Formula	Space group	Case	Theory	Remark	Average distance from the Mn site to its first coordination shell [angstrom]
Mn2 S3 Se3 V2	Pm	on the lattice of Co2V2Se3S3	r2SCAN	doubtful: the result may have an error that comes from the set-up or the analysis	2.475
C1 Mn2 P2 Sr2	C2/m	-	r2SCAN	-	1.801